DFT results

Within HSE06 ΔSCF on r2SCAN geometries, a hydroxyl's O at an O vacancy holding two H (charge +2) in a-InGaZnO4 model prepared by cooling at 3 K/ps (remark: a learned potential made the glass; some sites include a lasting rearrangement of the glass) is found to have a 1-sigma scatter of the oxygen 1s core-electron binding energy shift (ΔCEBE) across 8 sites of 0.47 eV. Within LAK ΔSCF on r2SCAN geometries, the O atom (of those within 4 Å) whose 1s level changes most at interstitial H (charge -1) in amorphous In-Ga-Zn oxide (In:Ga:Zn = 3:2:1) (remark: not checked against measurements; a learned potential made the glass; some sites aren't minima in HSE06; some sites include a lasting rearrangement of the glass; most sites probably have a lower form) is found to have a 1-sigma scatter of the oxygen 1s core-electron binding energy shift (ΔCEBE) across 32 sites of 0.40 eV. The O atom (of those within 4 Å) whose 1s level changes most at interstitial H (charge -1) in amorphous indium gallium oxide with an atomic In:Ga ratio of 1:1 was studied in HSE06 ΔSCF on r2SCAN geometries (remark: not checked against measurements; a learned potential made the glass; some sites include a lasting rearrangement of the glass; most sites probably have a lower form), where its 1-sigma scatter of the oxygen 1s core-electron binding energy shift (ΔCEBE) across 32 sites equals 0.39 eV. Within r2SCAN ΔSCF, a hydroxyl's O at interstitial H (charge +1) in amorphous indium gallium zinc oxide with an atomic ratio of In:Ga:Zn = 1:2:1 (remark: a learned potential made the glass; some sites include a lasting rearrangement of the glass) is found to have a 1-sigma scatter of the oxygen 1s core-electron binding energy shift (ΔCEBE) across 32 sites of 0.43 eV. The O atom (of those within 4 Å) whose 1s level changes most at an O vacancy holding one H (charge -1; with two electrons trapped on metals) in amorphous indium gallium zinc oxide with an atomic ratio of In:Ga:Zn = 5:1:6 was studied in r2SCAN ΔSCF (remark: not checked against measurements; a learned potential made the glass; most sites may ionize in a larger cell; some sites aren't minima in HSE06; some sites include a lasting rearrangement of the glass; most sites are probably less stable than at charge +1), where its 1-sigma scatter of the oxygen 1s core-electron binding energy shift (ΔCEBE) across 28 sites equals 0.54 eV. Within HSE06 ΔSCF on r2SCAN geometries, the O atom (of those within 4 Å) whose 1s level changes most at an O vacancy (charge +2) in amorphous indium zinc oxide with an atomic In:Zn ratio of 2:1 (remark: not checked against measurements; a learned potential made the glass; some sites aren't minima in HSE06; some sites include a lasting rearrangement of the glass) is found to have a 1-sigma scatter of the oxygen 1s core-electron binding energy shift (ΔCEBE) across 35 sites of 0.40 eV. The O atom (of those within 4 Å) whose 1s level changes most at interstitial H (charge -1) in amorphous gallium zinc oxide with an atomic Ga:Zn ratio of 2:1 was studied in LAK ΔSCF on r2SCAN geometries (remark: not checked against measurements; a learned potential made the glass; some sites include a lasting rearrangement of the glass; most sites probably have a lower form), where its 1-sigma scatter of the oxygen 1s core-electron binding energy shift (ΔCEBE) across 32 sites equals 0.44 eV. Within r2SCAN ΔSCF, the O atom (of those within 4 Å) whose 1s level changes most at an O vacancy holding one H (charge +1) in amorphous indium gallium zinc oxide with an atomic ratio of In:Ga:Zn = 5:1:3 (remark: not checked against measurements; a learned potential made the glass; some sites aren't minima in HSE06; some sites include a lasting rearrangement of the glass) is found to have a 1-sigma scatter of the oxygen 1s core-electron binding energy shift (ΔCEBE) across 18 sites of 0.37 eV.